Computed values

Task: estimate the PBE result for anatase hafnium(IV) oxide.
Answer: calculated smallest direct gap 4.743 eV
Experiment gives HfO2 (phase not stated) a smallest direct gap of 5.9 eV.